Relaxed structures from a DFT study of an ordered monolayer of the aminosilane C15H36N2Si (O-H* + R-SiMe2(NMe2) → O-SiMe2R* + HNMe2, R = 11-aminoundecyl) on α-quartz SiO2(0001) with 9.7 geminal silanols per nm²

They can include metastable forms, forms that only their symmetry keeps from distorting, and reference structures, such as a clean host or a free molecule. Many lattices were held, and may come from another functional. Learned potentials proposed many of the starting structures, and made any amorphous part.

A slab (26 C, 74 H, 2 N, 48 O and 22 Si atoms), relaxed in rev-vdW-DF2 with the first 32 atoms held:
172
Lattice="1.8398 -9.5597 0 8.2789 1.5933 0 0 0 48" pbc="T T F"
H 1.844 -8.857 1.009
O 2.138 -7.931 1
H 5.523 -5.67 1.009
O 5.818 -4.745 1
H 0.924 -4.077 1.009
O 1.219 -3.152 1
H 4.603 -0.89 1.009
O 4.898 0.035 1
H 3.874 -7.961 1.192
H 7.554 -4.774 1.192
H 2.955 -3.181 1.192
H 6.634 0.006 1.192
O 4.781 -7.693 1.441
O 8.461 -4.506 1.441
O 3.861 -2.913 1.441
O 7.541 0.274 1.441
Si 5.946 -8.591 2.098
Si 1.347 -6.998 2.098
Si 5.026 -3.811 2.098
Si 0.427 -2.218 2.098
O 6.917 -7.453 2.697
O 2.318 -5.86 2.697
O 5.997 -2.673 2.697
O 1.398 -1.08 2.697
O 9.25 -6.429 3.291
O 4.65 -4.835 3.291
O 8.33 -1.649 3.291
O 3.73 -0.056 3.291
Si 7.984 -7.227 3.89
Si 3.385 -5.634 3.89
Si 7.064 -2.447 3.89
Si 2.465 -0.854 3.89
O 3.88 -7.057 4.506
O 7.535 -3.876 4.494
O 2.926 -2.3 4.468
O 6.666 0.922 4.507
O 7.286 -6.408 5.117
O 2.663 -4.836 5.098
O 6.368 -1.595 5.105
O 1.81 -0.028 5.136
Si 3.589 -8.078 5.745
Si 7.239 -4.902 5.724
Si 2.6 -3.331 5.684
Si 6.365 -0.096 5.745
O 1.113 -3.158 6.314
O 2.11 -7.88 6.401
O 5.764 -4.683 6.379
O 4.935 0.232 6.444
O 4.697 -7.825 6.921
O 8.369 -4.66 6.869
O 3.698 -3.091 6.852
O 7.493 0.1 6.913
Si 1.409 -6.93 7.534
Si 5.024 -3.754 7.495
Si 0.498 -2.27 7.529
Si 6.02 -8.47 7.609
O 6.016 -2.537 7.94
O 2.483 -5.807 8.008
O 1.661 -1.282 8.065
O 6.969 -7.333 8.292
O 4.64 -4.573 8.848
O 8.347 -1.6 8.817
O 3.761 0.101 8.838
O 9.263 -6.186 8.855
Si 6.978 -2.386 9.246
Si 3.376 -5.5 9.359
Si 2.461 -0.717 9.363
Si 8.086 -7.129 9.475
O 7.514 -3.794 9.829
O 7.079 1.067 9.864
H 1.711 -4.154 10.011
O 4.064 -6.758 10.101
H 0.459 -0.001 10.087
H 6.655 0.208 10.138
H 3.633 -7.649 10.166
H 6.95 -4.519 10.16
O 1.415 0.27 10.157
H 5.19 -1.506 10.295
O 6.171 -1.428 10.339
O 2.407 -4.708 10.419
O 3.059 -1.842 10.383
O 7.446 -6.469 10.826
H 0.449 -1.961 11.857
H 8.916 -3.928 12.004
H 2.179 -7.972 12.057
Si 2.896 -1.906 12.081
H 4.158 -4.038 12.236
H 4.181 0.198 12.257
H 4.282 -9.024 12.442
Si 7.999 -6.176 12.411
H 1.068 -3.537 12.351
H 9.762 -7.974 12.46
H 7.203 -3.783 12.491
C 1.164 -2.457 12.543
H 5.226 -2.629 12.56
C 9.705 -6.897 12.671
C 8.137 -4.337 12.664
C 4.22 -3.051 12.718
C 3.24 -0.175 12.697
H 4.913 -6.382 12.854
H 6.95 -0.454 13.472
H 6.772 -7.976 13.627
H 1.703 -8.339 13.729
C 6.848 -6.881 13.717
H 8.442 -4.168 13.709
C 5.46 -6.235 13.806
H 4.089 -3.193 13.805
H 3.363 -0.177 13.791
H 5.581 -5.143 13.922
C 0.762 -2.152 13.998
H 2.775 -5.892 14.177
H 7.432 -1.994 14.184
H 0.927 -1.081 14.222
C 7.574 -0.901 14.273
H 7.394 -6.701 14.669
H 1.409 -2.714 14.7
H 4.365 -7.82 14.8
H 5.02 -0.507 14.912
C 4.602 -6.751 14.965
C 3.3 -5.969 15.15
H 3.537 -4.928 15.447
H 8.939 -3.832 15.529
C 7.043 -0.428 15.627
H 7.143 0.675 15.692
H 2.039 -7.588 15.823
C 5.575 -0.815 15.816
H 5.19 -6.71 15.904
H 5.489 -1.918 15.86
C 2.36 -6.589 16.183
H 2.909 -0.217 16.177
H 6.601 -3.981 16.435
H 7.66 -0.845 16.446
C 1.125 -5.737 16.483
H 8.152 -5.861 16.891
H 1.434 -4.805 16.994
C 4.891 -0.203 17.037
H 5.007 0.899 17.005
H 2.916 -6.777 17.123
C 3.402 -0.547 17.112
H 3.273 -1.645 17.153
C 8.358 -4.864 17.333
C 7.04 -4.097 17.447
H 4.24 -3.95 17.435
H 0.734 0.044 17.363
H 7.244 -3.071 17.812
H 5.838 -5.804 18.018
H 5.4 -0.539 17.962
H 4.646 -8.366 18.249
H 8.76 -5.057 18.345
C 1.187 -0.241 18.332
C 2.678 0.094 18.296
C 6.021 -4.768 18.369
C 4.691 -4.019 18.442
H 1.061 -1.338 18.413
H 8.625 -7.592 18.489
H 4.875 -2.977 18.771
H 3.468 -5.695 19.039
H 3.157 -0.227 19.244
H 2.376 -8.004 19.361
H 6.458 -4.862 19.381
C 3.682 -4.668 19.384
N 2.412 -3.926 19.382
C 2.268 -9.1 19.459
C 9.061 -7.847 19.47
H 7.102 0.614 19.59
H 2.543 -2.994 19.786
H 1.713 -4.404 19.957
H 2.715 -9.369 20.436
H 7.339 -7.23 20.43
H 4.139 -4.763 20.393
N 8.346 -7.062 20.487
H 8.639 -7.343 21.427

A slab (26 C, 78 H, 2 N, 60 O and 27 Si atoms), relaxed in rev-vdW-DF2 with the first 40 atoms held:
193
Lattice="6.4392 -11.153 0 8.2789 1.5933 0 0 0 48" pbc="T T F"
H 6.443 -10.45 1.009
O 6.738 -9.525 1
H 10.122 -7.263 1.009
O 10.417 -6.338 1
H 5.523 -5.67 1.009
O 5.818 -4.745 1
H 9.203 -2.483 1.009
O 9.497 -1.558 1
H 4.603 -0.89 1.009
O 4.898 0.035 1
H 8.474 -9.554 1.192
H 12.153 -6.367 1.192
H 7.554 -4.774 1.192
H 2.955 -3.181 1.192
H 6.634 0.006 1.192
O 9.381 -9.286 1.441
O 4.781 -7.693 1.441
O 8.461 -4.506 1.441
O 3.861 -2.913 1.441
O 7.541 0.274 1.441
Si 10.546 -10.185 2.098
Si 5.946 -8.591 2.098
Si 9.626 -5.405 2.098
Si 5.026 -3.812 2.098
Si 8.706 -0.625 2.098
O 11.517 -9.046 2.697
O 6.917 -7.453 2.697
O 10.597 -4.266 2.697
O 5.997 -2.673 2.697
O 1.398 -1.08 2.697
O 5.57 -9.615 3.291
O 9.25 -6.429 3.291
O 4.65 -4.835 3.291
O 8.33 -1.649 3.291
O 3.73 -0.056 3.291
Si 12.584 -8.82 3.89
Si 7.984 -7.227 3.89
Si 3.385 -5.634 3.89
Si 7.064 -2.447 3.89
Si 2.465 -0.854 3.89
O 8.478 -8.645 4.504
O 12.17 -5.477 4.451
O 7.533 -3.882 4.489
O 2.959 -2.265 4.535
O 6.627 0.899 4.489
O 11.923 -7.995 5.127
O 7.27 -6.399 5.113
O 11.004 -3.218 5.128
O 6.368 -1.642 5.116
O 1.737 -0.02 5.091
Si 8.147 -9.678 5.722
Si 11.876 -6.477 5.699
Si 7.228 -4.892 5.732
Si 6.312 -0.135 5.707
Si 2.665 -3.311 5.756
O 10.39 -6.26 6.321
O 4.819 0.054 6.324
O 6.693 -9.404 6.397
O 9.444 -1.537 6.367
O 5.801 -4.619 6.464
O 9.259 -9.481 6.894
O 4.708 -7.769 6.856
O 8.366 -4.663 6.873
O 3.758 -3.078 6.949
O 7.415 0.074 6.887
Si 10.579 -10.199 7.5
Si 6.003 -8.467 7.543
Si 9.704 -5.341 7.474
Si 8.739 -0.623 7.519
Si 5.064 -3.762 7.65
O 11.66 -9.078 7.961
O 10.733 -4.199 7.981
O 1.532 -1.095 8
O 7.075 -7.394 8.133
O 6.06 -2.645 8.298
O 5.519 -9.343 8.825
O 9.345 -6.234 8.789
O 8.344 -1.491 8.841
O 3.764 0.06 8.812
O 4.637 -4.701 8.912
Si 12.593 -8.749 9.253
Si 3.345 -5.595 9.344
Si 2.467 -0.806 9.311
Si 8.134 -7.159 9.358
Si 7.118 -2.342 9.508
O 7.014 1.142 9.833
O 8.898 -8.488 9.928
O 12.236 -5.354 9.984
H 6.63 0.258 10.047
H 8.462 -9.377 10.104
O 3.043 -2.086 10.102
H 11.781 -6.211 10.16
O 7.872 -3.642 10.162
H 2.653 -2.993 10.206
H 0.595 0.034 10.236
H 10.653 -8.224 10.267
H 7.514 -4.559 10.288
O 1.57 0.201 10.285
O 11.624 -8.02 10.372
H 9.73 -3.34 10.387
O 10.697 -3.121 10.401
O 7.414 -6.336 10.578
O 6.43 -1.419 10.671
H 5.854 -8.819 11.223
H 4.524 0.828 11.611
H 5.465 -4.782 11.941
C 6.429 -8.595 12.134
Si 6.921 -6.795 12.145
H 3.734 -0.686 12.139
H 7.284 -9.284 12.202
H 4.512 -6.232 12.301
Si 6.204 -0.909 12.282
H 8.602 -0.153 12.347
C 4.572 0 12.336
H 7.487 1.236 12.268
H 9.882 -7.752 12.427
C 5.449 -5.708 12.539
C 7.631 0.236 12.701
H 7.857 -3.443 12.867
H 5.765 -8.784 12.991
H 8.793 -5.497 13.041
H 5.288 -2.988 13.172
C 8.354 -6.473 13.321
H 4.432 0.44 13.338
C 9.48 -7.513 13.428
H 12.168 -8.292 13.505
C 6.106 -2.324 13.508
H 5.434 -5.424 13.602
H 9.079 -8.466 13.827
C 7.372 -3.141 13.814
H 7.696 0.352 13.794
H 11.027 -6.08 13.891
H 10.083 -3.6 13.985
C 10.623 -7.018 14.321
H 7.919 -6.311 14.329
H 7.08 -4.081 14.315
H 8.74 -1.499 14.256
H 5.727 -1.863 14.445
H 6.133 -10.3 14.476
C 11.766 -8.015 14.499
C 8.406 -2.448 14.707
H 11.374 -8.953 14.94
H 4.971 -8.105 14.978
C 9.63 -3.326 14.959
H 3.97 -5.569 15.08
H 8.458 -10.663 15.169
H 10.225 -6.746 15.317
H 2.787 -3.342 15.347
C 12.893 -7.478 15.388
H 9.311 -4.28 15.421
C 14.069 -8.448 15.493
H 7.932 -2.19 15.675
C 10.707 -2.68 15.83
H 4.404 0.012 15.824
H 13.719 -9.4 15.94
H 7.318 -8.556 15.877
H 6.265 -5.918 15.98
C 3.607 -5.218 16.064
C 8.163 -10.519 16.229
C 6.994 -9.534 16.284
H 5.131 -3.694 16.323
H 12.488 -7.244 16.391
H 6.718 -0.466 16.488
H 11.533 -4.535 16.585
H 1.382 -0.359 16.582
H 9.718 -9.088 16.711
H 8.628 -6.277 16.774
C 4.776 -4.609 16.837
H 10.27 -2.372 16.802
C 4.113 0.072 16.892
C 9.392 -10.095 17.034
C 5.938 -5.591 16.988
H 3.791 -0.946 17.178
H 6.705 -9.346 17.337
H 7.477 -4.094 17.259
H 12.05 -9.646 17.491
H 5.579 -6.51 17.492
N 6.431 -0.503 17.471
C 7.142 -5.032 17.744
C 5.34 0.452 17.715
C 8.307 -6.021 17.801
H 4.435 -4.278 17.838
H 7.259 -0.266 18.024
H 9.115 -10.001 18.103
H 9.836 -4.537 18.137
H 7.964 -6.97 18.259
N 10.64 -6.441 18.46
C 9.514 -5.5 18.571
H 10.375 -7.357 18.834
H 6.835 -4.75 18.769
H 5.09 0.409 18.79
H 11.441 -6.118 19.009
H 9.211 -5.29 19.619

A slab (26 C, 78 H, 2 N, 60 O and 27 Si atoms), relaxed in rev-vdW-DF2 with the first 40 atoms held:
193
Lattice="6.4392 -11.153 0 8.2789 1.5933 0 0 0 48" pbc="T T F"
H 6.443 -10.45 1.009
O 6.738 -9.525 1
H 10.122 -7.263 1.009
O 10.417 -6.338 1
H 5.523 -5.67 1.009
O 5.818 -4.745 1
H 9.203 -2.483 1.009
O 9.497 -1.558 1
H 4.603 -0.89 1.009
O 4.898 0.035 1
H 8.474 -9.554 1.192
H 12.153 -6.367 1.192
H 7.554 -4.774 1.192
H 2.955 -3.181 1.192
H 6.634 0.006 1.192
O 9.381 -9.286 1.441
O 4.781 -7.693 1.441
O 8.461 -4.506 1.441
O 3.861 -2.913 1.441
O 7.541 0.274 1.441
Si 10.546 -10.185 2.098
Si 5.946 -8.591 2.098
Si 9.626 -5.405 2.098
Si 5.026 -3.812 2.098
Si 8.706 -0.625 2.098
O 11.517 -9.046 2.697
O 6.917 -7.453 2.697
O 10.597 -4.266 2.697
O 5.997 -2.673 2.697
O 1.398 -1.08 2.697
O 5.57 -9.615 3.291
O 9.25 -6.429 3.291
O 4.65 -4.835 3.291
O 8.33 -1.649 3.291
O 3.73 -0.056 3.291
Si 12.584 -8.82 3.89
Si 7.984 -7.227 3.89
Si 3.385 -5.634 3.89
Si 7.064 -2.447 3.89
Si 2.465 -0.854 3.89
O 8.481 -8.641 4.521
O 12.134 -5.479 4.486
O 7.558 -3.869 4.493
O 2.976 -2.282 4.472
O 6.612 0.897 4.492
O 11.884 -8.017 5.114
O 7.271 -6.384 5.101
O 11.007 -3.215 5.128
O 6.362 -1.624 5.117
O 1.785 -0.031 5.116
Si 8.175 -9.684 5.738
Si 11.819 -6.51 5.706
Si 7.258 -4.884 5.732
Si 2.676 -3.294 5.71
Si 6.31 -0.118 5.731
O 6.68 -9.48 6.35
O 10.334 -6.332 6.34
O 9.462 -1.487 6.317
O 5.822 -4.584 6.439
O 4.86 0.114 6.433
O 9.27 -9.464 6.929
O 4.645 -7.878 6.879
O 8.397 -4.662 6.874
O 3.772 -3.02 6.888
O 7.446 0.121 6.874
Si 5.975 -8.567 7.499
Si 9.682 -5.413 7.519
Si 8.781 -0.57 7.477
Si 10.576 -10.161 7.609
Si 5.088 -3.675 7.581
O 7.018 -7.426 7.987
O 10.815 -4.36 8.013
O 1.561 -1.05 7.99
O 11.62 -9.05 8.18
O 6.085 -2.539 8.197
O 5.588 -9.45 8.814
O 9.248 -6.289 8.822
O 8.41 -1.46 8.786
O 4.644 -4.58 8.859
O 3.715 0.1 8.907
Si 7.952 -7.159 9.304
Si 3.434 -5.561 9.316
Si 12.623 -8.721 9.42
Si 7.205 -2.378 9.38
Si 2.425 -0.793 9.362
O 7.961 -3.754 9.827
O 8.544 -8.459 10.041
O 4.266 -6.783 10.02
H 8.138 -9.363 10.142
H 7.506 -4.618 10.062
O 3.029 -2.089 10.111
O 6.927 1.153 10.131
H 12.179 -6.097 10.195
H 9.749 -3.4 10.248
H 2.633 -2.991 10.198
H 6.078 -6.365 10.279
O 7.055 -6.19 10.317
H 0.503 -0.113 10.349
H 6.563 0.254 10.316
O 10.71 -3.168 10.352
O 1.464 0.127 10.354
O 11.854 -7.786 10.521
O 6.602 -1.607 10.702
H 10.136 -5.736 11.389
H 10.71 -10.322 11.757
H 5.671 -4.359 12.023
Si 11.21 -7.879 12.096
H 9.249 -9.405 12.173
H 9.224 -2.102 12.236
C 10.07 -6.399 12.265
H 4.439 -3.089 12.28
Si 6.714 -2.103 12.336
C 10.322 -9.501 12.383
H 5.414 -7.625 12.368
H 9.021 -6.717 12.357
H 8.593 -3.763 12.351
C 5.435 -3.445 12.594
C 8.446 -2.731 12.699
H 6.434 0.32 12.842
H 13.416 -8.506 12.962
H 10.332 -5.795 13.148
C 12.675 -7.741 13.266
H 10.442 -9.802 13.436
C 5.087 -7.966 13.367
C 6.335 -0.613 13.426
H 7.18 -6.168 13.547
H 9.058 -0.161 13.594
H 4.366 -7.204 13.725
H 5.381 -3.728 13.66
H 5.266 -0.68 13.7
H 8.628 -2.719 13.786
H 7.056 -8.687 13.889
H 8.246 1.298 14.158
H 12.327 -8.053 14.273
C 6.298 -7.992 14.303
C 6.936 -6.623 14.527
C 8.51 0.265 14.455
H 9.004 -4.857 14.574
H 2.875 -0.519 14.589
C 7.209 -0.503 14.695
H 8.924 -7.375 14.915
H 6.197 -5.945 14.998
H 7.442 -1.507 15.101
H 8.273 -10.416 15.261
H 5.992 -8.42 15.277
H 11.093 -3.662 15.288
C 8.2 -6.68 15.386
C 2.286 -0.249 15.488
H 6.646 0.009 15.494
H 11.15 -10.167 15.569
C 8.861 -5.315 15.568
C 1.158 -1.266 15.671
H 10.87 -6.092 15.791
H 1.583 -2.269 15.873
H 4.876 -3.948 16.049
H 8.174 -4.639 16.114
C 10.206 -5.358 16.292
C 10.898 -3.995 16.327
H 13.15 -9.006 16.421
H 7.959 -7.117 16.375
C 10.625 -10.081 16.54
H 10.046 -9.137 16.483
H 8.848 0.597 16.569
H 4.611 -6.348 16.71
C 3.219 -0.105 16.692
H 10.207 -3.245 16.76
H 3.8 -1.037 16.828
H 6.826 -2.649 16.893
C 3.929 -5.575 17.116
C 4.62 -4.212 17.095
H 7.012 -9.553 17.168
H 12.148 -7.884 17.348
H 10.065 -5.732 17.325
C 12.678 -8.855 17.413
H 3.925 -3.428 17.447
H 6.557 -4.993 17.647
H 2.624 0.031 17.614
C 11.667 -9.977 17.655
H 5.76 0.21 17.745
N 6.506 -2.83 17.849
C 5.885 -4.157 17.945
H 6.048 -8.325 18.015
C 6.551 -9.31 18.142
H 3.725 -5.869 18.164
C 13.778 -8.771 18.472
H 7.326 -2.757 18.456
H 11.157 -9.822 18.625
H 7.839 1.402 18.577
H 8.336 -8.606 18.912
H 5.621 -4.328 19.003
N 7.623 -9.3 19.146
H 13.328 -8.546 19.458
H 7.251 -9.045 20.065

A slab (26 C, 78 H, 2 N, 60 O and 27 Si atoms), relaxed in rev-vdW-DF2 with the first 40 atoms held:
193
Lattice="6.4392 -11.153 0 8.2789 1.5933 0 0 0 48" pbc="T T F"
H 6.443 -10.45 1.009
O 6.738 -9.525 1
H 10.122 -7.263 1.009
O 10.417 -6.338 1
H 5.523 -5.67 1.009
O 5.818 -4.745 1
H 9.203 -2.483 1.009
O 9.497 -1.558 1
H 4.603 -0.89 1.009
O 4.898 0.035 1
H 8.474 -9.554 1.192
H 12.153 -6.367 1.192
H 7.554 -4.774 1.192
H 2.955 -3.181 1.192
H 6.634 0.006 1.192
O 9.381 -9.286 1.441
O 4.781 -7.693 1.441
O 8.461 -4.506 1.441
O 3.861 -2.913 1.441
O 7.541 0.274 1.441
Si 10.546 -10.185 2.098
Si 5.946 -8.591 2.098
Si 9.626 -5.405 2.098
Si 5.026 -3.812 2.098
Si 8.706 -0.625 2.098
O 11.517 -9.046 2.697
O 6.917 -7.453 2.697
O 10.597 -4.266 2.697
O 5.997 -2.673 2.697
O 1.398 -1.08 2.697
O 5.57 -9.615 3.291
O 9.25 -6.429 3.291
O 4.65 -4.835 3.291
O 8.33 -1.649 3.291
O 3.73 -0.056 3.291
Si 12.584 -8.82 3.89
Si 7.984 -7.227 3.89
Si 3.385 -5.634 3.89
Si 7.064 -2.447 3.89
Si 2.465 -0.854 3.89
O 8.482 -8.641 4.521
O 12.137 -5.478 4.486
O 7.558 -3.869 4.493
O 2.97 -2.284 4.47
O 6.613 0.898 4.492
O 11.885 -8.016 5.114
O 7.271 -6.385 5.101
O 11.005 -3.215 5.128
O 6.362 -1.623 5.117
O 1.789 -0.032 5.118
Si 8.178 -9.684 5.738
Si 11.823 -6.509 5.707
Si 7.257 -4.885 5.731
Si 2.674 -3.294 5.711
Si 6.312 -0.117 5.731
O 6.681 -9.485 6.347
O 10.339 -6.327 6.342
O 9.464 -1.49 6.331
O 5.82 -4.591 6.437
O 4.864 0.121 6.437
O 9.271 -9.463 6.93
O 4.65 -7.879 6.88
O 8.397 -4.663 6.873
O 3.777 -3.014 6.88
O 7.449 0.123 6.873
Si 5.979 -8.572 7.498
Si 9.684 -5.409 7.519
Si 8.782 -0.566 7.484
Si 10.577 -10.155 7.613
Si 5.091 -3.671 7.574
O 7.028 -7.434 7.983
O 10.811 -4.347 8.011
O 1.56 -1.043 7.993
O 11.613 -9.04 8.19
O 6.097 -2.539 8.178
O 5.593 -9.457 8.813
O 9.255 -6.289 8.82
O 8.404 -1.443 8.801
O 4.642 -4.565 8.857
O 3.717 0.102 8.91
Si 7.96 -7.162 9.299
Si 3.437 -5.555 9.311
Si 12.621 -8.712 9.427
Si 7.202 -2.378 9.376
Si 2.427 -0.791 9.364
O 7.966 -3.752 9.819
O 8.551 -8.456 10.046
O 4.281 -6.78 9.995
H 7.511 -4.616 10.049
O 3.031 -2.091 10.106
O 6.91 1.159 10.149
H 8.147 -9.359 10.158
H 12.186 -6.089 10.179
H 2.627 -2.988 10.199
H 6.084 -6.364 10.268
O 7.062 -6.188 10.307
H 9.757 -3.414 10.263
H 6.535 0.262 10.323
O 10.718 -3.178 10.363
H 0.514 -0.112 10.368
O 1.474 0.128 10.364
O 11.864 -7.761 10.524
O 6.568 -1.628 10.695
H 10.615 -10.206 11.845
H 9.328 -6.316 11.782
H 5.765 -4.471 12.015
Si 11.302 -7.803 12.13
H 10.8 -5.343 12.097
H 4.452 -3.266 12.173
H 9.167 -2.034 12.232
H 9.243 -9.175 12.287
Si 6.661 -2.148 12.321
H 5.531 -7.556 12.399
C 10.264 -6.269 12.359
H 8.607 -3.721 12.352
C 10.311 -9.353 12.473
C 5.449 -3.557 12.543
C 8.419 -2.695 12.699
H 13.564 -8.446 12.87
H 6.268 0.25 12.881
C 12.819 -7.715 13.241
C 5.199 -7.928 13.386
H 9.99 -6.197 13.424
C 6.17 -0.704 13.428
H 10.436 -9.653 13.526
H 7.339 -6.154 13.585
H 5.355 -3.812 13.614
H 5.093 -0.815 13.65
H 8.828 -0.136 13.671
H 4.456 -7.192 13.752
H 8.604 -2.675 13.785
H 7.16 -8.644 13.95
H 12.517 -8.082 14.243
C 6.394 -7.945 14.341
H 7.96 1.25 14.323
C 7.029 -6.574 14.562
C 8.264 0.214 14.557
H 9.047 -4.788 14.677
H 2.621 -0.567 14.691
C 6.991 -0.617 14.735
H 6.27 -5.875 14.966
H 8.978 -7.334 15.095
H 7.256 -1.629 15.1
H 6.068 -8.362 15.314
H 8.011 -10.488 15.391
H 11.126 -3.589 15.386
C 8.239 -6.612 15.497
H 6.383 -0.167 15.538
C 2.035 -0.32 15.599
H 10.909 -10.27 15.65
C 8.906 -5.247 15.672
C 0.917 -1.351 15.77
H 10.916 -6.024 15.876
H 9.631 -0.763 15.936
H 4.971 -3.916 16.119
H 8.224 -4.569 16.221
C 10.256 -5.294 16.387
C 10.95 -3.932 16.425
H 12.932 -9.112 16.48
H 7.936 -7.013 16.485
C 10.392 -10.168 16.626
H 9.82 -9.221 16.561
H 8.613 0.481 16.68
H 4.665 -6.3 16.772
C 2.978 -0.182 16.795
H 10.269 -3.185 16.88
H 3.551 -1.119 16.929
H 6.891 -2.607 16.98
H 6.777 -9.603 17.222
C 3.995 -5.524 17.191
C 4.696 -4.166 17.164
H 11.923 -7.97 17.375
H 10.123 -5.676 17.418
C 12.455 -8.937 17.465
H 4.001 -3.373 17.495
C 11.444 -10.055 17.731
H 2.392 -0.035 17.722
H 6.617 -4.956 17.762
H 5.536 0.132 17.83
N 6.582 -2.791 17.939
C 5.946 -4.111 18.036
H 5.798 -8.377 18.056
C 6.31 -9.355 18.193
H 3.805 -5.819 18.242
C 13.547 -8.824 18.53
H 7.413 -2.733 18.533
H 10.941 -9.884 18.702
H 7.619 1.357 18.653
H 8.088 -8.628 18.961
H 5.66 -4.267 19.09
N 7.379 -9.327 19.2
H 13.088 -8.59 19.509
H 7.003 -9.068 20.116
